Simulation summary

Within ωB97M-V//ωB97X-D3(BJ), the reactant complex of the gas-phase oxidative addition Ir(hfac)(CO) + SiH2Cl2 → IrH(SiHCl2)(hfac)(CO) (singlet; hfac: hexafluoroacetylacetonate) (remark: not checked against measurements) is found to have an enthalpy at 298 K relative to the separated reactants of -124.8 kJ/mol.

the reactant complex of the gas-phase ligand exchange SiH(N(CH3)2)3 + Zn(C2H5)2 → SiH(CH2CH3)(N(CH3)2)2 + Zn(N(CH3)2)(C2H5) (singlet) was studied in ωB97M-V//ωB97X-D3(BJ) (remark: not checked against measurements), where its enthalpy at 298 K relative to the separated reactants equals -43.4 kJ/mol.